DFT results

C4H6N4O7 (P-1, no. 2) by r2SCAN with spin–orbit coupling => r2SCAN+SOC band gap 2.11 eV
alpha-tetraphosphorus tetrasulfide (C2/c, no. 15) by r2SCAN with spin–orbit coupling => r2SCAN+SOC band gap 2.19 eV